{"compound": "Ge3Sc2Se3Te3", "space_group": "R3m", "method": "rev-vdW-DF2", "average volume per atom [Å³/atom]": 26.3}
{"compound": "tetragonal BiFeO₃", "method": "rev-vdW-DF2", "CBM effective mass [mₑ]": 1.70}
{"compound": "Li₂TlAsI₆", "space_group": "R3̄, #148", "method": "DFT (PBEsol)", "reciprocal of the direction-averaged inverse hole effective mass [mₑ]": 0.383, "isotropic shear modulus μ (Hill approximation) [GPa]": 8.04, "E_VRH [GPa]": 20.03, "c11 [GPa]": 30.68, "c12 [GPa]": 9.54}
{"compound": "Al2Cr2C3", "space_group": "C2/m", "method": "r2SCAN meta-GGA", "average volume per atom [Å³/atom]": 10.4}